Crystal; Symmetry; Method; Lattice vibrational free energy at 50 K [meV per atom]; Lattice vibrational free energy at 100 K [meV per atom]; Lattice vibrational free energy at 200 K [meV per atom]; Lattice vibrational free energy at 298 K [meV per atom]; Lattice vibrational free energy at 600 K [meV per atom]; Lattice vibrational free energy at 1000 K [meV per atom]
α-Y; -; DFT (r2SCAN); 20; 14; -13; -51; -213; -487
MgAl2VO6; P1; r²SCAN+U; 83; 83; 79; 69; 6; -131
SrBi6O4(PO4)4; P-1; DFT (r2SCAN); 74; 72; 60; 40; -53; -231
Al4CO4; Cmc21; DFT (r2SCAN); 93; 92; 88; 78; 18; -114
La3CuO6; P2/m; DFT (r2SCAN); 54; 52; 41; 21; -78; -267
InAlSnF6; Cm; r²SCAN+rVV10; 47; 44; 27; 1; -116; -330
LaCuMnSe3; P21/m; DFT (r2SCAN); 22; 17; -8; -44; -200; -466
Mg2Al2Se4S; P-3m1; r²SCAN+rVV10; 38; 35; 18; -8; -131; -353
beta1-NiZn; P4/mmm; DFT (r2SCAN); 34; 31; 15; -11; -135; -359
MgMnV(PO4)2F2; P-1; r²SCAN+U; 84; 83; 76; 62; -13; -165
V2B3; Cmcm; DFT (r2SCAN); 96; 96; 93; 85; 29; -95
AgZnTe2; I-42d; r²SCAN+rVV10; 18; 10; -21; -63; -237; -527
LaFe4P12; Im-3; DFT (r2SCAN); 56; 55; 47; 31; -57; -231
CoNi3Si8; Pm-3m; DFT (r2SCAN); 56; 55; 47; 31; -58; -232
FeCo3Ga2; P4/mmm; DFT (r2SCAN); 38; 36; 23; -1; -115; -326
BaCuTeO6; P312; DFT (r2SCAN); 66; 64; 53; 35; -56; -231